DFT results

clean Cu(111) surface, bis(ethylcyclopentadienyl)ruthenium adsorbed on a full inhibitor layer of HCOOH (bound by HCOOH → CHO2* + ½ H2; 6.7 per nm²), less one molecule per cell,, 1.48 nm² cell by r2SCAN+rVV10 => minimum Ru(molecule)–H(inhibitor) distance 2.84 Å, Δz of the precursor's Ru from the undisturbed layer's top heavy atom, positive above it 3.3 Å, sum of the Bader net atomic charges over the adsorbed molecule 0.03 e